First-principles data

According to r²SCAN, an O atom (bonded to 1 In and 2 Ga; 3.09 Å from the defect) at an O vacancy (charge 0; the missing O was bonded to 4 Ga; nearest metals Ga at 1.9 Å, Ga at 1.9 Å, Ga at 2.4 Å, Ga at 2.8 Å and Ga at 3.1 Å) in a-InGaO (In:Ga = 1:5) (remark: such values missed their lab check; a learned potential made the glass; includes a lasting rearrangement of the glass) has an oxygen-17 quadrupolar coupling C_Q of 5.07 MHz and an asymmetry parameter of the nuclear quadrupole interaction of 0.62.
According to optB88-vdW on rev-vdW-DF2 geometries, an ordered monolayer of the alcohol C8H18O (R-OH → RO* + H*, R = octyl, H* on a surface anion) on bare tetragonal SrTiO3(001), TiO2-ended (remark: not checked against measurements; a small difference, which magnifies errors) has a differential reaction energy per molecule from 3.30 to 4.95 molecules/nm² (negative = favorable) of -1.9 eV.
According to r2SCAN+rVV10, the band of the symmetric Ir-C stretch of C bonded to three Ir and O (mixed with the skeletal bend at Ir bonded to C and 9 Ir; skeletal bend at Ir bonded to C, Co and 9 Ir; one mode per cell) at the reacting site after the step CoCp(CO)2 → Co(C5H5)(CO)* + CO* on bare Ir(111) (1.0 nm² cell) (remark: the product may have lower forms) has an average length of the stretching bonds of 2.105 angstrom, an interatomic force constant along the bond axis, from the Cartesian Hessian of 2.3 eV/Å² and a weight of the assigned motion in the band of 22 %.
According to ωB97M-V/SMD//B3LYP-D4, the aqueous-phase reaction Si(CH₂OH)(OH)₂-OSiH₃ + HF + H₃O⁺ breaking the Si-O bond (cluster model of a low-k film or silane monolayer) (explicit solvation by 3 extra waters, 1 molar etchant in preassociated form, associative channel) (remark: this method missed its lab check; the change with temperature is unreliable) has a Gibbs energy of activation at 80 °C taken as the largest increase from the reactants or any preceding minimum of 59.0 kJ mol⁻¹ and a log10 of the pseudo-first-order Eyring rate constant per bond in s⁻¹ at 80 °C and 1 mol/L preassociated etchant of 4.1.
At the r2SCAN ΔSCF level, a Hf atom (bonded to 2 N at 2.01 to 2.15 Å and 4 O at 2.08 to 2.25 Å; bonded to the added N; 2.2 Å into the amorphous HfO2 from the electrode's outer plane) at N on O's site (2.4 Å into the amorphous HfO2 from the electrode's outer plane) in a stack of TiN(001)/amorphous HfO₂/TiN(001) (remark: atoms' shifts narrowly missed their lab check; one small model of the interface; the stack has a lower, rebuilt form; includes a wider rearrangement of the stack; a final state screened by an electron from the metal, up to 1 eV under the poorly screened one; the oxide's binding energies are probably too high) shows a Hf 4f core-level shift relative to the free HfF₄ molecule (solid BE from EF, molecular BE from E_vac) of -9.59 eV.
According to LAK on r2SCAN geometries, an O atom (bonded to 1 In and 2 Zn; 3.53 Å from the defect) at an O vacancy (charge 0; the missing O was bonded to 2 In, 1 Ga and 1 Zn; nearest metals Ga at 1.6 Å, In at 1.9 Å, Zn at 2.3 Å, In at 2.7 Å and Ga at 3.0 Å) in amorphous phase of In-Ga-Zn-O with 1:1:2 cation stoichiometry (remark: such values missed their lab check; a learned potential made the glass; includes a lasting rearrangement of the glass) has an oxygen-17 quadrupolar coupling C_Q of 3.89 MHz.
At the HSE06 level, a Sc-on-Li substitution in ferroelectric LiNbO₃ [R3c] shows a spectral width of the emission at T = 300 K (h⁺ capture, initial q = +1) of 0.51 eV.
At the ωB97M-V/C-PCM//B3LYP-D4 level, the aqueous oxidation of the Si-Si bond of Si(OH)-Si at a corner of a ten-atom cage cut from silicon and capped with H, as on a (111) face (a cluster model of silicon) by peracetic acid with HF (3 extra explicit H2O, preassociated etchant at 1 mol/L, multistep oxidation) (remark: this method missed its lab check) shows a free energy of the pre-reaction complex with respect to the isolated reactants at 25 °C of 16.2 kJ mol⁻¹, a G_rel of the 1st TS (Si–O formation with 2-fold H transfer, 25 °C, separated reactants as reference) of 88.2 kJ mol⁻¹, a Gibbs free energy of the intermediate (adduct) relative to the separated reactants at 25 °C of 75.3 kJ mol⁻¹, a ΔG‡ of TS2 measured from the separated reactants at 25 °C (Si–O formation with Si–Si and O–O scission) of 93.1 kJ mol⁻¹ and a ΔG of the product complex vs. separated reactants (25 °C) of -484.8 kJ mol⁻¹.